Computed values

The ligand transfer F* + In(CH3)3 → CH3* + InF(CH3)2, which hands CH3 to a top Hf atom (originally bonded to 5 F and 3 O) on fluorinated (-111) surface of monoclinic HfO2 with 18.3 F atoms per nm² (cell area 1.31 nm²) was studied in ωB97M-V//r2SCAN+rVV10 (remark: not checked against measurements; the starting site has a lower form; the surface is metastable, as it has a lower form), where its adsorption energy of the reactant in the initial state, negative when bound equals -0.66 eV, its reaction energy ΔE = E(separated products) − E(separated reactants) equals 1.04 eV, its ΔE from separated reactants to adsorbed products, prior to desorption equals -0.87 eV and its desorption energy (E_des) of the gas-phase product equals 1.91 eV.

The reaction O-W(NtBu)2(NMe2)* + H2O2 → O-W(NtBu)2(OOH)* + HNMe2 (co-reactant's ligand exchange; following O-H* + W(NtBu)2(NMe2)2 → O-W(NtBu)2(NMe2)* + HNMe2; the grafted W is bonded to one O of the surface) on SiO2(101) (α-cristobalite, 4.9 single silanols/nm²) (simulation cell of area 1.63 nm²) was studied in HSE06-D3(BJ)//r2SCAN+rVV10 (remark: not checked against measurements), where its pre-reaction adsorption energy (negative = energetically favorable) equals -0.73 eV, its reaction energy after byproduct desorption, relative to the separated reactants equals 0.10 eV, its net energy change from isolated reactants to isolated products at the most favorable site examined equals -0.05 eV, its reaction energy ΔEr before product desorption, referenced to the separated reactants equals -0.84 eV and its desorption energy E_des of the gaseous product equals 0.93 eV.

Within RPBE//r2SCAN+rVV10, the ligand transfer F* + AlCl2(CH3) → Cl* + AlFCl(CH3), which hands Cl to a top Al atom (originally bonded to 2 O and 2 F) on fluorinated α-Al2O3 (0001) surface with an F coverage of 10.2 nm⁻² (cell area 1.37 nm²) (remark: not checked against measurements; the starting site has a lower form) is found to have an adsorption energy of the reactant in the initial state, negative when bound of -0.66 eV, a reaction energy ΔE = E(separated products) − E(separated reactants) of 0.03 eV, a ΔE from separated reactants to adsorbed products, prior to desorption of -0.17 eV and a desorption energy (E_des) of the gas-phase product of 0.20 eV.

Within RPBE//r2SCAN+rVV10, the ligand transfer F* + SiCl2(CH3)2 → Cl* + SiFCl(CH3)2, which hands Cl to a top Hf atom (originally bonded to 6 F) on HfF4(-111) (cell area 1.78 nm²) (remark: not checked against measurements) is found to have an adsorption energy of the reactant in the initial state, negative when bound of 0.82 eV, a reaction energy ΔE = E(separated products) − E(separated reactants) of -0.09 eV, a ΔE from separated reactants to adsorbed products, prior to desorption of 0.97 eV and a desorption energy (E_des) of the gas-phase product of -1.06 eV.

The reaction WF6 → WF5* + F* (dissociative adsorption) on bare Al(111) surface (surface supercell of 1.10 nm²) was studied in RPBE//r2SCAN+rVV10 (remark: not checked against measurements), where its ΔE_ads before reaction (negative if bound) equals -0.41 eV and its reaction energy ΔE, separated reactants → product equals -0.30 eV.

The reaction Al-N-H* + TiCl4 → Al-N-TiCl3* + HCl (next cycle's ligand exchange; following N-H* + AlMe3 → N-AlMe2* + CH4 and then N-AlMe2* + NH3 → N-AlMe(NH2)* + CH4 and then N-AlMe(NH2)* + NH3 → N-Al(NH2)2* + CH4; the grafted Al is bonded to one N and two NH2 of the surface) on β-Si3N4(0001) terminated with 6.0 NH2 and 6.0 NH groups per nm² (simulation cell of area 1.50 nm²) was studied in r2SCAN+rVV10 (remark: not checked against measurements), where its pre-reaction adsorption energy (negative = energetically favorable) equals -2.13 eV, its reaction energy after byproduct desorption, relative to the separated reactants equals -0.86 eV, its reaction energy ΔEr before product desorption, referenced to the separated reactants equals -1.22 eV and its desorption energy E_des of the gaseous product equals 0.36 eV.

The etch step (*Si)2(*SiH)Si(OH) + HBr(g) → (*Si)2SiBr(OH) + *SiH2 (HBr breaking the Si-Si dimer bond) on Si(100) 2×1 with each dimer OH-capped on one atom and H-capped on the other, the OH-capped atoms all on the same side of the row (cell area 1.18 nm²) was studied in r2SCAN+rVV10 (remark: not checked against measurements; a proton is already shared or passed in the adsorbed state; the surface is metastable, as it has a lower form), where its adsorption energy of the reactant in the initial state, negative when bound equals -0.51 eV.

Within r2SCAN+rVV10, the etch step (*Ge)GeCl3 + HCl(g) → *GeH + GeCl4(g) (HCl breaking the last Ge-Ge back bond) on Ge(111) surface with each topmost Ge atom bonded to one H atom (in-plane cell area of 1.25 nm²) (remark: not checked against measurements) is found to have an energy of adsorption before reaction (negative = favourable) of -0.24 eV, a reaction energy ΔEr (free reactants → free products) of 0.40 eV, a reaction energy before product desorption (relative to isolated reactants) of 0.20 eV and a desorption energy of the gas-phase product of 0.20 eV.

The etch step *Ti + *OH + HCl(g) → *Ti-Cl + H2O(g) (HCl turning OH into H2O) on anatase TiO2(001) hydroxylated to 4.7 terminal OH per nm² (cell area 1.28 nm²) was studied in r2SCAN+rVV10 (remark: not checked against measurements), where its adsorption energy of the reactant in the initial state, negative when bound equals -0.53 eV, its reaction energy ΔE = E(separated products) − E(separated reactants) equals 1.08 eV and its ΔE from separated reactants to adsorbed products, prior to desorption equals -0.56 eV.

Within HSE06-D3(BJ)//r2SCAN+rVV10, the ligand transfer F* + SiCl3(CH3) → Cl* + SiFCl2(CH3), which hands Cl to a top Li atom (originally bonded to 5 F) on LiF(100) (cell area 1.18 nm²) (remark: not checked against measurements) is found to have an adsorption energy of the reactant in the initial state, negative when bound of -0.63 eV, a ΔE from separated reactants to adsorbed products, prior to desorption of 0.24 eV and an energy of the separated products relative to the separated reactants, in the most stable surface configuration found of -0.32 eV.

Within rev-vdW-DF2//r2SCAN+rVV10, the reaction SiH2Cl2(g) → SiH2Cl* + Cl* (dissociative adsorption; SiH2Cl goes to the N rest atom and Cl to the Al adatom) at an adatom and the nearest rest atom (bare Al and bare N) on clean AlN(000-1) 2x2, Al adatom model (surface supercell of 1.00 nm²) (remark: not checked against measurements) is found to have a ΔE_ads before reaction (negative if bound) of -1.06 eV and a reaction energy ΔE, separated reactants → product of -4.04 eV.

Within RPBE//r2SCAN+rVV10, the reaction O-H* + InCp → O-In* + CpH (first ligand exchange) on bixbyite In2O3(111) with a bridging hydroxyl coverage of 3.4 OH/nm² (surface supercell of 1.78 nm²) (remark: not checked against measurements; a bond of the adsorbed molecule has already changed) is found to have a ΔE_ads before reaction (negative if bound) of -0.56 eV.

The reaction AsH3(g) → AsH2* + H* (dissociative adsorption; AsH2 goes to the Ga atom and H to the As atom) at two bonded surface atoms (bare Ga and bare As) on clean GaAs(110) surface under +3.0% in-plane strain (surface supercell of 1.44 nm²) was studied in RPBE//r2SCAN+rVV10 (remark: not checked against measurements), where its ΔE_ads before reaction (negative if bound) equals -0.07 eV and its reaction energy ΔE, separated reactants → product equals -0.20 eV.

Within RPBE//r2SCAN+rVV10, the reaction GeH4(g) → GeH3* + H* (dissociative adsorption; GeH3 goes to the In atom and H to the P atom) at the two atoms of one dimer (bare In and bare P) on clean InP(001)-2×4 with mixed dimers (simulation cell of area 2.77 nm²) (remark: not checked against measurements) is found to have a pre-reaction adsorption energy (negative = energetically favorable) of 0.11 eV and a product energy relative to the isolated reactants of -0.54 eV.

The ligand transfer O* + TaF5 → O-TaF4* + F*, which hands F to a top Zn atom (originally bonded to 3 O) on bare wurtzite ZnO(10-10) (1.34 nm² cell) was studied in ωB97M-V//r2SCAN+rVV10 (remark: not checked against measurements), where its adsorption energy of the reactant in the initial state, negative when bound equals -3.26 eV, its ΔE_rxn (separated reactants → product) equals -2.23 eV and its reaction energy relative to the separated reactants, at the most favorable site found equals -2.79 eV.

Within HSE06-D3(BJ)//r2SCAN+rVV10, the ligand transfer F* + B(CH3)3 → CH3* + BF(CH3)2, which hands CH3 to a top Ga atom (originally bonded to 5 F) on fivefold-coordinated site on GaF3(01-12) (cell area 2.01 nm²) (remark: not checked against measurements) is found to have an adsorption energy of the reactant in the initial state, negative when bound of -0.65 eV, a reaction energy ΔE = E(separated products) − E(separated reactants) of -0.04 eV, a ΔE from separated reactants to adsorbed products, prior to desorption of -1.03 eV and a desorption energy (E_des) of the gas-phase product of 0.98 eV.